{"formula": "K2S3", "sg": "Cmc21", "xc": "PBE0@PBE", "computed Eg^dir [eV]": 3.108}